Computed values

According to CCSD(T)//ωB97X-D3(BJ), electron-impact ion-pair formation from gas-phase WClBr4 giving WClBr3⁺ and Br⁻ (remark: not checked against measurements; some of this molecule's thresholds have a large triples correction) has a thermochemical threshold energy at 0 K of 6.64 eV.
According to rev-vdW-DF2, HCOOH(ads) → HCO(ads) + OH(ads) on Ir(211) at an acac precoverage of 1.6 nm⁻² (1.82 nm² cell, acac: acetylacetonate) (remark: this method missed its lab check on clean surfaces' barriers; the layer has a lower arrangement that the search missed; counts from the reactant's rearranged layer; the top may be too high, as its layer is in a higher form than the reactant's; the search may have missed a lower arrangement of the layer; the clean surface's cell may differ in width) has an energy of the transition state less that on the clean surface, both relative to the gas of 0.30 eV.
At the LAK ΔSCF on r2SCAN geometries level, the O atom (of those within 4 Å) whose 1s level changes most at an O vacancy holding one H (charge -1; with two electrons trapped on metals) in a-InGaZnO4 (cooling rate 3 K/ps) (remark: not checked against measurements; a learned potential made the glass; some sites may ionize in a larger cell; some sites include a lasting rearrangement of the glass; most sites are probably less stable than at charge +1) shows a scatter (1σ) of the core-level O 1s binding-energy shift (over 29 sites) of 0.38 eV.
At the PBEsol ΔSCF on HSE06 geometries level, an As atom (bonded to 1 Ga at 2.42 Å, 2 Al at 2.45 to 2.63 Å and 1 In at 2.63 Å; 3.7 Å from the defect's centre; 1.0 Å into the In0.5Ga0.5As from the interface) at a regular As-As bond with added F (charge -1; 0.2 Å into the In0.5Ga0.5As from the interface) in a stack of Al2O3 on As-terminated In0.5Ga0.5As(001) (remark: atoms' shifts narrowly missed their lab check; one small model of the interface; the alloy is an ordered stand-in; the passivant doesn't stay bonded at the defect) shows a core-level As 3d binding-energy shift (relative to the mean line inside the In0.5Ga0.5As without the defect) of -0.64 eV, an initial-state part of the As 3d shift (relative to the mean line inside the In0.5Ga0.5As without the defect) of -0.77 eV and a final-state (screening) part of the As 3d shift (relative to the mean line inside the In0.5Ga0.5As without the defect) of 0.13 eV.
At the HSE06 ΔSCF on r2SCAN+rVV10 geometries level, a surface O atom (bonded to H and 2 Hf; accepting an H bond from O, donating an H bond to Cl; 0.3 Å below the adsorbate-free surface's top heavy atom) beside reacted HCl (split into Cl (on Hf) and H (on O)) on aminated monoclinic HfO2(001), with 3.8 bridging NH2 and 3.8 bridging OH per nm² (coverage 0.95 per nm²) (remark: its lab check passed, but had no case like this; the surface is metastable, as it has a lower form; other products may be lower) shows a core-level O 1s binding energy (from the vacuum level of the adsorbate-free surface, calibrated to one measured line) of 536.48 eV and a core-level O 1s binding-energy shift (relative to the substrate's own line) of 1.78 eV.
According to RPBE on r2SCAN+rVV10 geometries, the TiN/o-ZrO2/TiN stack in short circuit ((001)-oriented Pca2_1 film, Ti-terminated (111) electrodes) (8 cation planes thick, rock-salt TiN strained to fit the film, abrupt single-domain model, polarization counted from cubic fluorite, with 1/2 O added for each outermost cation at its top interface) (remark: not checked against measurements) has an energy difference between the polarities (polarized up minus down) of -0.05 J/m².
At the HSE level, a Ga vacancy near the interface of SiO2 on the polar faces of Al0.25Ga0.75N (0.8 Å into the Al0.25Ga0.75N from interface 1, the metal face, (0001), of Al0.25Ga0.75N against SiO2, at a site bonded to 3 N + 1 O) (remark: one site in one model; includes a wider rearrangement of the stack; this method missed its lab check; includes rebonding) shows a mass-weighted displacement ΔQ between the charge states (+1/-2) of 24.6 amu^½ Å.
According to HSE, the Si_{Ga}–O_{P} pair in gallium phosphide (charge +1, spin 1/2, about Cs symmetry, nucleus: Ga with 4 P at 2.36 to 2.37 Å, 3.78 Å from the atom with the most spin, mean of 2 alike) (remark: this charge is never the stable one) has a net spin on the atom (in its Voronoi cell) of 0.016 electrons, a net s spin on the atom (in its PAW sphere) of 0.005 electrons, a net p spin on the atom (in its PAW sphere) of 0.007 electrons and a net d spin on the atom (in its PAW sphere) of 0.003 electrons.
According to RPBE + transition-state theory with a kT/h prefactor, a Si dangling bond (backed by two Si and one O) near the interface of HfO2 on Si(001) (0.4 Å into the Si from interface 1, the upper (001) face of Si against HfO2, total charge 0, reaction: Si-H + H2O → Si-OH + H2) (remark: one path at one site in one model; more than one step, with one saddle converged; not checked against measurements) has a log10 of the zero-point-corrected reverse rate per second (at 125 °C) of -13.8 and a log10 of the zero-point-corrected reverse rate per second (at 400 °C) of -2.6.
At the binary-encounter-Bethe (BEB) theory on G0W0 levels//ωB97X-D3(BJ) level, gaseous GeCl3(NCO) (name: trichloro(isocyanato)germane) (remark: not checked against measurements) shows an electron-impact ionization rate coefficient (Maxwellian electrons, kT = 2 eV) of 1.9e-16 m³/s, an electron-impact ionization rate coefficient (Maxwellian electrons, kT = 3 eV) of 2.2e-15 m³/s, an electron-impact ionization rate coefficient (Maxwellian electrons, kT = 5 eV) of 1.8e-14 m³/s and an electron-impact ionization rate coefficient (Maxwellian electrons, kT = 10 eV) of 1.1e-13 m³/s.
At the HSE06//r2SCAN+rVV10 level, the reaction H(g) → H(surface) on rearranged form of bare β-Si3N4(0001), after adsorbing 4.0 H per nm² (1.50 nm² cell) (remark: not checked against measurements; its edge-sharing tetrahedra may be unusually reactive) shows a mean reaction energy (from zero up to this coverage) of -3.71 eV.
At the PBE0-D3(BJ)//ωB97X-D3(BJ) level, the pre-reaction complex of the gas-phase ligand exchange HfH2(CH3O)2 + BH3 → HfH3(CH3O) + BH2OCH3 (total electron spin 0) (remark: not checked against measurements) shows an enthalpy at 298 K relative to the separated reactants of -234.8 kJ/mol.